| Compound | Space group | Case | Functional | Remark | Result | experimental value |
|---|---|---|---|---|---|---|
| NaCl-type thulium monosulfide | - | (001) surface plane, 5.5 Å film | LDA | - | net moment 0.55 μB/atom | - |
| Sc2SbSe | Pnma | Sn replacing Sb, 1 in 8 | SG4 | doubtful: it includes the strain energy of another functional's geometry | substitution energy 0.67 eV | - |
| InGeS3 | P-31m | - | HSE06+D3 | - | theoretical smallest direct gap 2.787 eV | - |
| Hf2RuAl3 | P63/mmc | (10-10) surface, 4.5 Å film | r²SCAN | - | mean distance to the nearest neighbour 2.695 Å; distance between the film's outermost nuclei 3.146 Å; shortest distance between two atoms 2.567 Å | - |
| Ba2CdAs2 | Ibam | - | HSE | - | theoretical band gap 1.32 eV | - |
| tetragonal perovskite potassium niobate | - | Ca replacing K, 25% Ca | HSE | doubtful | net spin moment of the cell 0.000 μB; largest spin moment on one atom 0.000 μB | - |
| W2Mo3 | I4/mmm | - | MVS | - | theoretical band gap 0.00 eV | - |
| Hf5S7Se3 | Cm | 2D form, 2 layers | rVV10 | doubtful | mean electron mass 0.44 m_e | - |
| InGaAl3Sb5 | Cm | - | HSE | - | lattice constant a 22.92 Å; lattice constant b 4.408 Å; lattice constant c 6.234 Å; density 4.790 g/cm³; mean distance to the nearest neighbour 2.680 Å; β of the conventional cell 105.8 ° | - |
| Cs2HgF6 | Fm-3m | (110) surface, 9.6 Å film | GGA-PBEsol | - | theoretical band gap 0.00 eV | - |
| InGa2P3 | C2/m | (100) surface, 11.9 Å film | GGA-PBEsol | - | surface energy 0.83 J/m2 | - |
| 2H-molybdenum diselenide | - | Ga replacing Mo, 1 in 8 | rVV10 | - | theoretical widest gap near the Fermi level 0.403 eV; theoretical gap between filled and empty levels 0.000 eV | undoped MoSe2 (2H, P63/mmc): band gap = 1.1 eV (bulk, indirect) |